Calculated properties

| crystal | symmetry | method | result |
|---|---|---|---|
| Mo2CrAl3Ge3 (molybdenum chromium aluminum germanide) | No. 43 | DFT-r2SCAN | volume 14.8 Å³ per atom |
| ScCrTaO7 | Fdd2 | r²SCAN+rVV10 | density 4.91 g/cm³; energy above competing phases 60 meV/atom; cohesive energy 6.36 eV/atom |
| intermetallic TaAu2 | No. 139 | DFT-r2SCAN | formation energy -0.10 eV per atom |
| MoMn3AlAs4 (molybdenum manganese aluminum arsenide) | No. 11 | r²SCAN+rVV10 | density 6.60 g/cm³; energy above competing phases 100 meV/atom; cohesive energy 3.95 eV/atom; states at Fermi level 0.39 per eV per atom |
| Fe3TiN4 (iron titanium nitride) | No. 121 | PBEsol+DMFT at 600 K with a fixed double counting | magnetic ions' share of the states at the poorer edge of the gap by DMFT, taken as 0 if there is no gap or a wide band sets it 0.00 % |
| SrSc2SiO6 | No. 14 | the learned potential PET-MAD, at its own relaxed structure and not DFT's | volume in a learned potential, at its own relaxed structure 12.47 Å³ per atom; formation energy in a learned potential, at its own relaxed structures -3.497 eV per atom; energy above rivals in a learned potential, at its own relaxed structures 84 meV per atom |
| Ni3Cu3Te (nickel copper telluride) | No. 12 | DFT-r2SCAN | volume 13.9 Å³ per atom |
| NiNb2N4 (nickel niobium nitride) | No. 55 | DFT-r2SCAN | formation energy -0.67 eV per atom |
| K2Nb3SbO11 | No. 1 | DFT-r2SCAN | volume 12.5 Å³ per atom |
| AuInTe2 (gold indium telluride) | No. 121 | DFT-r2SCAN | formation energy -0.33 eV per atom |
| NiMoO3 (nickel molybdenum oxide) | No. 11 | r²SCAN+U | calculated band gap 0.00 eV |
| K2LiSb3O9 | Pnn2 | an optimally tuned hybrid (PBE-based) | tuned share of exact exchange at short range 25.8 %; spread of the Wannier function that it's tuned on 0.88 Å² |